Simulation summary

Cd5 Se2 Te3 [#8] by PBE -> cell volume per atom 33.5 Å^3/atom
Co1 Cu1 Sn2 [#58] by SevenNet-0 (machine-learned potential) -> E_f -0.02 eV atom⁻¹
Bi3 Ge1 Sb1 Te7 [#156], -4.5% biaxial strain in the (0001) plane, other dimensions held by rev-vdW-DF2 -> strain-induced change in total energy 43.92 meV per atom, mean in-plane normal stress in the tension-positive convention -5.218 GPa
Ge1 O8 Sn1 Ti2 [#143] by rigid-ion Morse (force field) -> cell volume per atom 23.4 Å^3/atom